Ti3Pd5 on GaAs(110)
functional: r²SCAN with HSE06 band edges
remark: this method failed its lab check
Schottky barrier Φn: 0.45 eV
Schottky barrier Φp: 0.77 eV

hexagonal Ti(0001)/monoclinic Al₂O₃(100) Schottky contact
functional: r²SCAN+rVV10 with HSE06 band edges
remark: this method failed a lab check: a barrier's change between two metals on one substrate
Schottky barrier Φn: 1.52 eV
Schottky barrier Φp: 5.12 eV

Pd(001) deposited on Ga₂O₃(100) (β-gallia structure)
functional: r²SCAN+rVV10 with HSE06 band edges
Schottky barrier Φn: 0.91 eV
experiment: Pd on Ga2O3 (β): Schottky barrier for electrons = 1.27 eV (1.1e+17 carriers per cm³, n-type, e-beam evaporated contact, ideality factor 1.05, I-V)

orthorhombic V₃B₄(001)/rhombohedral KBrO₃(112̄0) Schottky contact
functional: r²SCAN+rVV10 with HSE06 band edges
remark: this method failed a lab check: a barrier's change between two metals on one substrate
Schottky barrier Φn: 1.61 eV
Schottky barrier Φp: 3.17 eV